Calculated properties

rhombohedral CdAlAsS (R3m, No. 160), keeping the CdAlSbS lattice | r2SCAN | ⟨d_NN⟩: 2.491 Å | average nearest-neighbor distance at the 4-coordinate As site: 2.620 Å